DFT results

With LAK on r²SCAN geometries, we obtain for an O atom (bonded to 2 In, 1 Ga and 1 Zn; 3.38 Å from the defect) at an O vacancy holding one H (charge +1; as H on metal; the missing O was bonded to 1 In, 1 Ga and 2 Zn; nearest metals Zn at 2.1 Å, Ga at 2.1 Å, In at 2.1 Å, Zn at 2.3 Å and Zn at 3.3 Å) in amorphous InGaZnO4 (remark: such values missed their lab check; a learned potential made the glass) a nuclear quadrupole coupling constant C_Q of ¹⁷O of 3.25 MHz.
With PBEsol ΔSCF on r²SCAN+rVV10 geometries, we obtain for a surface O atom (bonded to Si, and to In of the adsorbate; 0.5 Å below the adsorbate-free surface's top heavy atom) beside the adsorbed product of the step In-O-H* + Hf(NMe2)4 → In-O-Hf(NMe2)3* + HNMe2 (earlier: InMe3 binds at O-H and loses Me as CH4, then H2O replaces the grafted group's Me with OH, releasing CH4 (twice)) on OH-terminated α-cristobalite SiO2(101) bearing 4.9 single Si–OH groups per square nanometer (θ = 0.61 nm⁻²) (remark: its lab check passed, but had no case like this; the product may have lower forms) an EB(O 1s) (adsorbate-free surface E_vac = 0, calibrated to one experimental line) of 536.38 eV and an EB(O 1s) − EB(substrate O 1s) of -1.57 eV.
Calculations on the gas-phase dissociative electron attachment e⁻ + GaMe2(OMe) → GaMe(OMe) + CH3⁻ with B2GP-PLYP-D3(BJ)//ωB97X-D3(BJ) (remark: not checked against measurements) yield a reaction threshold energy from thermochemistry at 0 K of 3.17 eV.
Calculations on oxygen vacancy in TiN(001)/a-Al2O3/TiN(001) stack with 5.2 extra O atoms per nm² (interface 1, 1.9 Å from the electrode's outermost plane, site bonded to 2 Al and 1 Ti, 8.6×10¹³ /cm²) with r2SCAN meta-GGA (remark: one site in one model; includes a wider rearrangement of the stack; only its sign was checked against measurements) yield an electron barrier shift (positive for an increase in effective work function) of -0.64 eV.
With r2SCAN meta-GGA, we obtain for cubic TiSrO3 (space group Pm-3m) (cubic perovskite-type, shear loading on the (110)[001] system, other σij = 0) (remark: in r2SCAN the structure is unstable, or nearly so, even before it's strained) a Cauchy shear stress τ under 1.4% shear deformation of 1.72 GPa, a Cauchy shear stress τ under 3.5% shear deformation of 4.29 GPa, a Cauchy shear stress τ under 7% shear deformation of 8.57 GPa, a Cauchy shear stress τ under 10.5% shear deformation of 12.8 GPa, a Cauchy shear stress τ under 14% shear deformation of 17.1 GPa and a Cauchy shear stress τ under 17.5% shear deformation of 21.3 GPa.
Calculations on a Hf atom (bonded to 7 O at 2.08 to 2.27 Å; 3.1 Å into the monoclinic HfO2(010) from the electrode's outer plane) in a stack of Mo(110)/m-HfO2(010)/Mo(110) (+5.6 O/nm²) with LAK ΔSCF on r²SCAN geometries (remark: atoms' shifts narrowly missed their lab check; one small model of the interface; a final state screened by an electron from the metal, up to 1 eV under the poorly screened one; the shift's zero is unsure by a few tenths of an eV; the frozen core made Hf's shifts 21% too large in test molecules) yield a core-level shift (CLS) of Hf 4f from its mean binding energy in (010)-oriented monoclinic HfO2 between 3 and 5.5 Å from the metal of 0.02 eV.
With transition-state theory on optB88-vdW//r²SCAN+rVV10 (no better than guessing on published processes), we obtain for the initial uptake of tetrakis(dimethylamido)hafnium after the inhibitor acetylacetone (enol) (100 Pa; a layer with a one-molecule gap in each cell wherever it stays) on bare Co(0001) surface relative to amorphous HfO2 with 6.7 OH nm⁻² (under 10 Pa of precursor) (remark: r2SCAN+rVV10 missed its lab check on sticking probabilities; first steps on ideal surfaces, not a film's selectivity; one patch of a glass that a learned potential made; the limits are for a further step that takes 1 s or no time; this approach missed its lab check on selectivity; uptake on Co(0001) may be too high; uptake on HfO2 is rough) a lower bound on log10 of the ratio of uptake rates, Co(0001) to HfO2, at 150 °C of -0.1, a lower bound on log10 of the ratio of uptake rates, Co(0001) to HfO2, at 250 °C of 0.1, a lower bound on log10 of the ratio of uptake rates, Co(0001) to HfO2, at 350 °C of 0.3, an upper end of the range of log10(rate on Co(0001) / rate on HfO2) for uptake at 150 °C of 11.9, an upper end of the range of log10(rate on Co(0001) / rate on HfO2) for uptake at 250 °C of 9.8 and an upper end of the range of log10(rate on Co(0001) / rate on HfO2) for uptake at 350 °C of 7.6.
Calculations on amorphous indium zinc oxide (1:5 In:Zn) with one O replaced by N (average over sites) with DD-PBE0 (remark: a learned potential made the glass; not checked against measurements, and a related check on crystals missed; a single hole may be bound too weakly) yield an effective electron–electron correlation energy U of -0.29 eV.